Calculated properties

crystal; space group; theory; average volume per atom [Å³ per atom]
Co2PdNi2; I4mm; EAM (force field); 11.9